First-principles data

(101) surface of tetragonal (P42/nmc) HfO2, indexed on the primitive cell, with water at a chemical potential of -1.0 eV from a free molecule's energy at 0 K, lowest termination found / r2SCAN+rVV10 (remark: not checked against measurements) / water coverage: 6.7 H2O per nm²